compound  system  functional  remark  result
Hf₀.₅Zr₀.₅O₂ in the tetragonal P42/nmc structure with Y replacing 6.25% of the cations, charge-balanced by vacancies on 1.56% of the O sites  polar-phase (001) in-plane lattice, ε∥ = +2%, this phase in its lowest-energy epitaxial orientation, single quasirandom Hf₁₅Zr₁₅Y₂O₆₃ supercell  r2SCAN+rVV10  this method missed its lab check; the tetragonal cell is distorted, and is tetragonal only on average  average clamped static dielectric constant 17.7; static permittivity normal to the film at fixed strain, with its fourfold axis in the film's plane 19.5; minimum principal static dielectric constant (clamped, constant strain) 14.0; intermediate principal clamped static permittivity ε^S 19.0; maximum principal value of the clamped static dielectric tensor (constant strain) 20.1
Hf₀.₅Zr₀.₅O₂ in the monoclinic P21/c phase, Nb substituting on 12.5% of cation sites and N on 6.25% of anion sites  zero pressure, one Hf₁₄Zr₁₄Nb₄O₆₀N₄ SQS  r2SCAN  -  average clamped static dielectric constant 21.2; minimum principal static dielectric constant (clamped, constant strain) 16.7; intermediate principal clamped static permittivity ε^S 22.8; maximum principal value of the clamped static dielectric tensor (constant strain) 24.0
rutile-phase TiO₂ with 4 substitutional Ce on the Ti sublattice per 8-formula-unit supercell  one quasi-random cell, stress-free, space group P1, the ideal rutile cell's axes a ≤ b, single domain at 0 K and fixed strain  LDA  the same calculation in r2SCAN+rVV10 missed its lab check; the rutile cell is partly reconstructed; the cell is polar, so this may be a frozen ferroelectric's response; undoped rutile TiO2 comes out much too soft  directionally averaged static relative permittivity εr 33.7; εs along a 31.7; static εr along b 31.2; c-axis static κ 38.2
tetragonal (P42/nmc) ZrO2 with Gd on 12.5% of the cation sites and Ta on 12.5% of the cation sites  stress-free, one quasi-random Zr24Gd4Ta4O64 cell  PBEsol  the same calculation in r2SCAN+rVV10 missed its lab check  average clamped static dielectric constant 38.3; minimum principal static dielectric constant (clamped, constant strain) 26.0; intermediate principal clamped static permittivity ε^S 43.6; maximum principal value of the clamped static dielectric tensor (constant strain) 45.2
tetragonal (P42/nmc) HfO2 with Sn on 6.25% of the cation sites  stress-free, one quasi-random Hf30Sn2O64 cell  r2SCAN+rVV10  this method missed its lab check; linear only in small fields; functionals disagree widely  average clamped static dielectric constant 93.9; minimum principal static dielectric constant (clamped, constant strain) 17.4; intermediate principal clamped static permittivity ε^S 86.3; maximum principal value of the clamped static dielectric tensor (constant strain) 177.9
polar orthorhombic (Pca21) ZrO2 with Ti on 12.5% of the cation sites  (111) film at -2% biaxial strain, one quasi-random Zr28Ti4O64 cell  r2SCAN  not checked against measurements  average clamped static dielectric constant 28.8; out-of-plane static relative permittivity of the film, strain-clamped 30.1; average high-frequency dielectric constant ε∞ 5.27; static dielectric constant for E ∥ a (long axis), clamped cell 23.6; b-axis static k value at fixed strain 30.0; low-frequency dielectric constant along [001], the polar axis, at constant strain 32.8
polar orthorhombic (Pca21) HfO₂ with Ce on 6.25% of the cation sites  (001) film, 0% epitaxial strain, one Hf₃₀Ce₂O₆₄ SQS supercell  PBEsol  not checked against measurements  average clamped static dielectric constant 23.6; out-of-plane static relative permittivity of the film, strain-clamped 23.9; average high-frequency dielectric constant ε∞ 5.32; static dielectric constant for E ∥ a (long axis), clamped cell 21.0; b-axis static k value at fixed strain 25.8; low-frequency dielectric constant along [001], the polar axis, at constant strain 23.9
perovskite SrTiO3 with 1 Y for Ti and 1 interstitial H in 4 formula units  lowest arrangement found, stress-free, space group P1, pseudocubic axes a ≤ b ≤ c, single domain at 0 K and fixed strain  r2SCAN+rVV10 with PBEsol's Born charges and ε∞  this method missed its lab check; the cell is polar, so this may be a frozen ferroelectric's response; omits the quantum motion that keeps real SrTiO3 non-polar  directionally averaged static relative permittivity εr 54.8; εs along a 76.6; static εr along b 65.4; c-axis static κ 22.5
rutile TiO₂/SnO₂ (101) superlattice  2 then 1 cation planes per repeat, cell relaxed to zero stress and then held fixed, P21/c symmetry, axes referred to ideal rutile, one domain, 0 K  PBEsol  the same calculation in r2SCAN+rVV10 missed its lab check; the rutile cell can't hold a distortion that may lower it; undoped rutile TiO2 comes out much too soft  directionally averaged static relative permittivity εr 37.3; total (electronic + ionic) out-of-plane dielectric constant 31.8; εs along a 33.6; static εr along b 47.2; c-axis static κ 31.2
Ce-doped tetragonal Hf₀.₅Zr₀.₅O₂ (P42/nmc) with 6.25% of the cation sites substituted  polar-phase (111) in-plane lattice, ε∥ = +2%, this phase in its lowest-energy epitaxial orientation, single quasirandom Hf₁₅Zr₁₅Ce₂O₆₄ supercell  LDA  the same calculation in r2SCAN+rVV10 missed its lab check; the tetragonal cell is distorted, and is tetragonal only on average  average clamped static dielectric constant 30.2; clamped out-of-plane static dielectric constant, with the fourfold axis tilted about 55° from the normal 26.2; minimum principal static dielectric constant (clamped, constant strain) 20.8; intermediate principal clamped static permittivity ε^S 30.2; maximum principal value of the clamped static dielectric tensor (constant strain) 39.6
Ti-doped monoclinic HfO₂ (P21/c) with 6.25% of cation sites substituted  polar-phase (111) in-plane lattice, ε∥ = +3%, this phase in its lowest-energy epitaxial orientation, single quasirandom Hf₃₀Ti₂O₆₄ supercell  r2SCAN+rVV10  not checked against measurements  average clamped static dielectric constant 20.0; strain-clamped static relative permittivity normal to the film, long axis at about 55° and twofold axis at about 55° to the normal, which lies in the obtuse angle 20.4; average high-frequency dielectric constant ε∞ 4.83; minimum principal static dielectric constant (clamped, constant strain) 15.7; intermediate principal clamped static permittivity ε^S 21.1; maximum principal value of the clamped static dielectric tensor (constant strain) 23.2
polar orthorhombic (Pca21) Hf₀.₅Zr₀.₅O₂  (111) film, -3% epitaxial strain, one Hf₁₆Zr₁₆O₆₄ SQS supercell  PBEsol  not checked against measurements  average clamped static dielectric constant 22.8; out-of-plane static relative permittivity of the film, strain-clamped 24.7; average high-frequency dielectric constant ε∞ 5.35; static dielectric constant for E ∥ a (long axis), clamped cell 19.7; b-axis static k value at fixed strain 24.3; low-frequency dielectric constant along [001], the polar axis, at constant strain 24.4
tetragonal (P42/nmc) ZrO2 with Ce on 37.5% of the cation sites  stress-free, one quasi-random Zr20Ce12O64 cell  LDA  the same calculation in r2SCAN+rVV10 missed its lab check  average clamped static dielectric constant 35.8; minimum principal static dielectric constant (clamped, constant strain) 30.7; intermediate principal clamped static permittivity ε^S 36.8; maximum principal value of the clamped static dielectric tensor (constant strain) 39.8
polar orthorhombic (Pca21) HfO2 with La on 12.5% of the cation sites and compensating vacancies on 3.12% of the O sites  (111) film at 0% biaxial strain, one quasi-random Hf28La4O62 cell  r2SCAN+rVV10  not checked against measurements  average clamped static dielectric constant 23.6; out-of-plane static relative permittivity of the film, strain-clamped 23.2; average high-frequency dielectric constant ε∞ 4.67; static dielectric constant for E ∥ a (long axis), clamped cell 22.3; b-axis static k value at fixed strain 23.8; low-frequency dielectric constant along [001], the polar axis, at constant strain 24.8
(111)-oriented SrTiO₃/SrHfO₃ perovskite superlattice  cation planes per layer: 1/1, cell: stress-free, space group: P21/c, axes: pseudocubic a ≤ b ≤ c, T: 0 K, single domain, constant strain  r2SCAN+rVV10 with PBEsol's Born charges and ε∞  this method missed its lab check; omits the quantum motion that keeps real SrTiO3 non-polar  directionally averaged static relative permittivity εr 52.7; total (electronic + ionic) out-of-plane dielectric constant 48.0; εs along a 52.7; static εr along b 52.7; c-axis static κ 52.7
monoclinic (P21/c) HfO2 with Al on 6.25% of the cation sites and Ta on 6.25% of the cation sites  clamped to the polar phase's (001) plane at +2% biaxial strain, in its own lowest orientation, one quasi-random Hf28Al2Ta2O64 cell  r2SCAN  not checked against measurements  average clamped static dielectric constant 18.5; static permittivity normal to the film at fixed strain, with its long axis in the film's plane and its twofold axis in the film's plane 20.8; average high-frequency dielectric constant ε∞ 4.54; minimum principal static dielectric constant (clamped, constant strain) 15.5; intermediate principal clamped static permittivity ε^S 18.9; maximum principal value of the clamped static dielectric tensor (constant strain) 20.9
P42/nmc ZrO₂ containing 6.25 cation% La, 3.12 cation% Si and compensating vacancies on 1.56% of O sites  zero pressure, one Zr₂₉La₂SiO₆₃ SQS  r2SCAN  the same calculation in r2SCAN+rVV10 missed its lab check  average clamped static dielectric constant 39.5; minimum principal static dielectric constant (clamped, constant strain) 21.7; intermediate principal clamped static permittivity ε^S 48.0; maximum principal value of the clamped static dielectric tensor (constant strain) 48.7
manganese-doped Hf₀.₅Zr₀.₅O₂, monoclinic P21/c polymorph, 6.25% cation-site substitution, 3.12% of O sites vacant as compensation  zero pressure, one Hf₁₅Zr₁₅Mn₂O₆₂ SQS  r2SCAN  -  average clamped static dielectric constant 18.5; minimum principal static dielectric constant (clamped, constant strain) 15.7; intermediate principal clamped static permittivity ε^S 19.3; maximum principal value of the clamped static dielectric tensor (constant strain) 20.3
rutile TiO2 with 2 Al for Ti and 1 O vacancy in 16 formula units  lowest arrangement found, (101) film at +1% biaxial strain, space group P1, the ideal rutile cell's axes, single domain at 0 K and fixed strain  PBEsol  the same calculation in r2SCAN+rVV10 missed its lab check; the rutile cell can't hold a distortion that may lower it; functionals disagree over twofold along one direction; for one orientation of the dopants; the cell is polar, so this may be a frozen ferroelectric's response; undoped rutile TiO2 comes out much too soft  directionally averaged static relative permittivity εr 127; out-of-plane static κ 163; εs along a 109; static εr along b 114; c-axis static κ 158
ZrO₂, tetragonal, S.G. P42/nmc, cation sites 12.5% Y and 6.25% W  zero pressure, one Zr₂₆Y₄W₂O₆₄ SQS  HSE06  the same calculation in r2SCAN+rVV10 missed its lab check; the tetragonal cell is distorted, and is tetragonal only on average  average clamped static dielectric constant 38.4; minimum principal static dielectric constant (clamped, constant strain) 22.8; intermediate principal clamped static permittivity ε^S 41.1; maximum principal value of the clamped static dielectric tensor (constant strain) 51.3
polar orthorhombic (Pca21) ZrO₂ with Sc on 6.25% of the cation sites and Nb on 6.25% of the cation sites  zero pressure, one Zr₂₈Sc₂Nb₂O₆₄ SQS  LDA  -  average clamped static dielectric constant 25.2; static dielectric constant for E ∥ a (long axis), clamped cell 21.9; b-axis static k value at fixed strain 27.5; low-frequency dielectric constant along [001], the polar axis, at constant strain 26.2
monoclinic (P21/c) Hf0.5Zr0.5O2 with Ga on 6.25% of the cation sites and compensating vacancies on 1.56% of the O sites  clamped to the polar phase's (001) plane at 0% biaxial strain, in its own lowest orientation, one quasi-random Hf15Zr15Ga2O63 cell  r2SCAN  not checked against measurements  average clamped static dielectric constant 18.8; static εzz at fixed strain, z along the film normal, the long axis along z and the twofold axis normal to z 16.1; average high-frequency dielectric constant ε∞ 4.67; minimum principal static dielectric constant (clamped, constant strain) 15.8; intermediate principal clamped static permittivity ε^S 19.9; maximum principal value of the clamped static dielectric tensor (constant strain) 20.7
polar orthorhombic (Pca21) Hf₀.₅Zr₀.₅O₂ with Sn on 6.25% of the cation sites  zero pressure, one Hf₁₅Zr₁₅Sn₂O₆₄ SQS  LDA  -  average clamped static dielectric constant 22.5; static dielectric constant for E ∥ a (long axis), clamped cell 19.8; b-axis static k value at fixed strain 24.5; low-frequency dielectric constant along [001], the polar axis, at constant strain 23.3
ZrO₂:Al (Pca2₁, 6.25% cation-site substitution, 1.56% of O sites vacant for charge balance)  (001) film, +1% epitaxial strain, one Zr₃₀Al₂O₆₃ SQS supercell  LDA  not checked against measurements  average clamped static dielectric constant 30.2; out-of-plane static relative permittivity of the film, strain-clamped 39.4; average high-frequency dielectric constant ε∞ 5.37; static dielectric constant for E ∥ a (long axis), clamped cell 21.7; b-axis static k value at fixed strain 29.5; low-frequency dielectric constant along [001], the polar axis, at constant strain 39.4
t-phase (P42/nmc) Hf₀.₅Zr₀.₅O₂ with Si dopants on 3.12% of cation sites and non-charge-compensating vacancies on 3.12% of O sites  zero pressure, one Zr₁₆Hf₁₅SiO₆₂ SQS  LDA  the same calculation in r2SCAN+rVV10 missed its lab check  average clamped static dielectric constant 38.1; minimum principal static dielectric constant (clamped, constant strain) 23.6; intermediate principal clamped static permittivity ε^S 44.6; maximum principal value of the clamped static dielectric tensor (constant strain) 46.2
Ge-doped monoclinic Hf₀.₅Zr₀.₅O₂ (P21/c) with 6.25% of cation sites substituted  polar-phase (111) in-plane lattice, ε∥ = +2%, this phase in its lowest-energy epitaxial orientation, single quasirandom Hf₁₅Zr₁₅Ge₂O₆₄ supercell  PBEsol  not checked against measurements  average clamped static dielectric constant 20.7; strain-clamped static relative permittivity normal to the film, long axis at about 55° and twofold axis at about 55° to the normal, which lies in the obtuse angle 21.1; average high-frequency dielectric constant ε∞ 5.27; minimum principal static dielectric constant (clamped, constant strain) 17.1; intermediate principal clamped static permittivity ε^S 22.0; maximum principal value of the clamped static dielectric tensor (constant strain) 23.1
P42/nmc HfO₂ containing 3.12 cation% Y, 3.12 cation% Sc and compensating vacancies on 1.56% of O sites  zero pressure, one Hf₃₀YScO₆₃ SQS  r2SCAN+rVV10  this method missed its lab check; the tetragonal cell is distorted, and is tetragonal only on average  average clamped static dielectric constant 36.4; minimum principal static dielectric constant (clamped, constant strain) 19.3; intermediate principal clamped static permittivity ε^S 40.8; maximum principal value of the clamped static dielectric tensor (constant strain) 49.3
75 cat.% Zr-doped tetragonal HfO₂ (P42/nmc), dopants filling adjacent cation planes in turn normal to the polar-phase b axis  Zr₂₄Hf₈O₆₄ periodic cell, no epitaxial constraint, relaxed lattice  HSE06  the same calculation in r2SCAN+rVV10 missed its lab check  average clamped static dielectric constant 57.1; minimum principal static dielectric constant (clamped, constant strain) 18.1; intermediate principal clamped static permittivity ε^S 75.8; maximum principal value of the clamped static dielectric tensor (constant strain) 77.4
gadolinium-doped HfO₂, monoclinic P21/c polymorph, 12.5% cation-site substitution, 3.12% of O sites vacant as compensation  polar-phase (001) in-plane lattice, ε∥ = -2%, this phase in its lowest-energy epitaxial orientation, single quasirandom Hf₂₈Gd₄O₆₂ supercell  r2SCAN  not checked against measurements  average clamped static dielectric constant 17.0; static εzz at fixed strain, z along the film normal, the long axis along z and the twofold axis normal to z 15.3; average high-frequency dielectric constant ε∞ 4.49; minimum principal static dielectric constant (clamped, constant strain) 14.9; intermediate principal clamped static permittivity ε^S 17.7; maximum principal value of the clamped static dielectric tensor (constant strain) 18.5
rutile polymorph of TiO₂  (110) film strained 50% of the way to the lattice of IrO2, space group Cmm2, the ideal rutile cell's axes a ≤ b, single domain at 0 K and fixed strain  r2SCAN+rVV10 with PBEsol's Born charges and ε∞  this method missed its lab check; the cell is polar, so this may be a frozen ferroelectric's response; undoped rutile TiO2 comes out much too soft  directionally averaged static relative permittivity εr 177; out-of-plane static κ 197; εs along a 182; static εr along b 182; c-axis static κ 168
Ti-doped monoclinic Hf₀.₅Zr₀.₅O₂ (P21/c) with 6.25% of cation sites substituted  polar-phase (111) in-plane lattice, ε∥ = +3%, this phase in its lowest-energy epitaxial orientation, single quasirandom Hf₁₅Zr₁₅Ti₂O₆₄ supercell  PBEsol  not checked against measurements  average clamped static dielectric constant 22.5; strain-clamped static relative permittivity normal to the film, long axis at about 55° and twofold axis at about 55° to the normal, which lies in the obtuse angle 22.7; average high-frequency dielectric constant ε∞ 5.41; minimum principal static dielectric constant (clamped, constant strain) 17.4; intermediate principal clamped static permittivity ε^S 23.8; maximum principal value of the clamped static dielectric tensor (constant strain) 26.2
ZrO₂ in the tetragonal P42/nmc structure with Y replacing 6.25% of the cations, charge-balanced by vacancies on 1.56% of the O sites  zero pressure, one Zr₃₀Y₂O₆₃ SQS  LDA  the same calculation in r2SCAN+rVV10 missed its lab check  average clamped static dielectric constant 35.7; minimum principal static dielectric constant (clamped, constant strain) 23.5; intermediate principal clamped static permittivity ε^S 40.2; maximum principal value of the clamped static dielectric tensor (constant strain) 43.4